First-principles data

Within r2SCAN, Ir<sub>2</sub>MnSn (Fm-3m, no. 225) is found to have a magnetic polarization J of 0.94 T, a spin polarization ratio at the Fermi energy (absolute value) of 92 % and an energy of the lowest non-ferromagnetic order relative to the ferromagnetic state of 167.2 meV per magnetic atom.
Within r²SCAN+rVV10, FePS<sub>3</sub> (C2/m, no. 12) is found to have a magnetic polarization J of 0.00 T and an energy of the lowest non-ferromagnetic order relative to the ferromagnetic state of -17 meV per magnetic atom.